According to r²SCAN, the O_N-C_N associate in h-boron nitride (at the measured lattice, charge 0) (remark: such values missed their lab check, which had only other elements) has an initial-state B 1s core-level binding energy shift relative to the pristine crystal for an atom 0.8 Å from the defect center of -0.32 eV, an initial-state B 1s ΔBE referenced to the defect-free host (1 atom, distance to defect center 1.9 Å, algebraic minimum over 2 nonequivalent sites at that distance) of -1.35 eV, an initial-state B 1s core-level binding energy shift relative to the pristine crystal for an atom 1.9 Å from the defect center (higher value of 2 inequivalent site types at that distance) of 1.43 eV, an initial-state B 1s core-level binding energy shift relative to the pristine crystal for an atom 2.6 Å from the defect center of 1.50 eV, an initial-state B 1s core-level binding energy shift relative to the pristine crystal for an atom 2.7 Å from the defect center of -1.48 eV and an initial-state B 1s core-level binding energy shift relative to the pristine crystal for an atom 4.0 Å from the defect center of 0.45 eV.
According to r²SCAN, the Si_B-Si_B associate in cubic boron arsenide (charge 0) (remark: such values missed their lab check, which had only other elements; one k-point can split like atoms by about 0.3 eV) has a B 1s ΔBE (initial state, defective minus perfect crystal, 2-atom average at 3.0 Å from the defect center) of 0.01 eV, an initial-state B 1s core-level binding energy shift relative to the pristine crystal for an atom 3.3 Å from the defect center of 0.07 eV, a B 1s ΔBE (initial state, defective minus perfect crystal, 4-atom average at 3.8 Å from the defect center) of 0.11 eV and a B 1s ΔBE (initial state, defective minus perfect crystal, 2-atom average at 4.5 Å from the defect center) of 0.11 eV.